Computed values

## CrAlF6 (R-3)
HSE06 results
unit cell dimension a: 5.054 angstrom
c: 12.84 angstrom
density ρ: 3.385 g/cc
average nearest-neighbour interatomic distance: 1.818 angstrom
minimum interatomic distance: 1.805 angstrom